First-principles data

We ran r²SCAN on Pd4CuSn in C2/m and found that its Sn 5p orbital occupancy per atom is 2.6 and its DOS-weighted average of E − EF over occupied Sn 5p states is -4.22 eV.

When Au4Zn2Ga in Cmcm is calculated with r²SCAN, the reflectivity for light of wavelength 450 nm is 73 %, the reflectivity for light of wavelength 550 nm is 75 %, the reflectivity for light of wavelength 633 nm is 77 % and the reflectivity for light of wavelength 650 nm is 77 %.

We ran r2SCAN+rVV10 on LiPd(IO3)4 in P-1 and found that its electron effective mass m* is 4.10 mₑ.

When LiRa3IrO6 in C2/c is calculated with r²SCAN, the electron effective mass m* is 10.00 mₑ.

We ran r2SCAN+rVV10 on Cs2Ca3Cl8 in C2/m and found that its average Bader volume of Cs is 38.6 Å^3, its average Bader volume of Ca is 13.2 Å^3 and its average Bader volume of Cl is 36.4 Å^3.

When Hf3Co8In in P3m1 is calculated with r²SCAN, the average Bader volume of Hf is 13.5 Å^3, the average Bader volume of Co is 13.3 Å^3 and the average Bader volume of In is 16.9 Å^3.

We ran r2SCAN+U+rVV10 on RbCoScCl6 in C2 and found that its volume is 28.5 A^3/atom.

When Pd3Cu in I4/mmm is calculated with r²SCAN, the maximum ρλ over the transport axes is 12.1 ×10⁻¹⁶ Ω m² and the degree of transport spin polarisation is 13 %.

We ran HSE06 on Cs2Rb3AtO6 in C2/m and found that its calculated smallest direct band-gap energy Eg,dir is 2.61 eV, its calculated band gap including spin-orbit coupling is 2.65 eV and its calculated SOC-corrected minimum direct gap is 2.65 eV.

When La6BO6N3 in Cmcm is calculated with r²SCAN, the C11 is 234 GPa, the C12 is 102 GPa, the C13 is 65.5 GPa, the C22 is 243 GPa, the C23 is 93.2 GPa and the C33 is 232 GPa.

We ran r²SCAN on Ca3RhAl3Si2 in P-62m and found that its absorption cross section per particle volume (C_abs/V) for a small sphere immersed in water, 400 to 700 nm is 16 μm²/μm³ and its absorption cross section per particle volume (C_abs/V) for a small sphere immersed in water, 700 to 1350 nm is 5.2 μm²/μm³.

We ran r²SCAN on Y3IrGa5 in P-62m and found that its reflectivity for light of wavelength 450 nm is 52 %, its reflectivity for light of wavelength 550 nm is 53 %, its reflectivity for light of wavelength 633 nm is 49 % and its reflectivity for light of wavelength 650 nm is 48 %.

We ran r²SCAN on Sr3Rh4Ga2 in C2/m and found that its Rh 4d orbital occupancy per atom is 8.6, its DOS-weighted average of E − EF over occupied Rh 4d states is -2.02 eV, its Ga 4s orbital occupancy per atom is 1.4, its DOS-weighted average of E − EF over occupied Ga 4s states is -6.66 eV, its Ga 4p orbital occupancy per atom is 2.3 and its DOS-weighted average of E − EF over occupied Ga 4p states is -2.74 eV.

When Ca8Pt2Bi in C2/m is calculated with r²SCAN, the ε2 at 3 eV excluding the intraband (Drude) term is 6.1 and the ε2 at 5 eV excluding the intraband (Drude) term is 4.4.

We ran r²SCAN on Sc2Pt4GeSi in Amm2 and found that its G is 69.8 GPa, its Young modulus is 186 GPa, its Poisson's ratio is 0.33, its density ρ is 12.4 g/cm3, its bulk modulus is 179 GPa and its universal anisotropy is 1.3.

When LiCuP4O12 in Cc is calculated with r²SCAN, the magnetic moment per atom is 0.00 μB per atom.